First-principles data

We ran rev-vdW-DF2//r2SCAN+rVV10 on the reaction O-H* + O-Sn(NMe2)3* → (O)2Sn(NMe2)2* + HNMe2 (later ligand exchange; following O-H* + Sn(NMe2)4 → O-Sn(NMe2)3* + HNMe2; the grafted Sn is bonded to two O of the surface) on hydroxylated monoclinic HfO2(-111), with 2.3 terminal OH and 2.3 bridging OH per nm² (1.31 nm² cell) (remark: not checked against measurements) and found that its reaction energy to infinitely separated products (best site among those sampled) is 1.42 eV and its E_rxn, adsorbed final state, no desorption is 0.62 eV.